Calculated properties

NbPtSe2Te2 (P2/m) | optB88-vdW | formation enthalpy -0.36 eV per atom
K2PtCl6-type MoRb2Cl6 | GGA-PBE | formation enthalpy -1.48 eV per atom; vs lab value: formation enthalpy -1479 kJ/mol, or -1.703 eV/atom (single crystal, 298 K)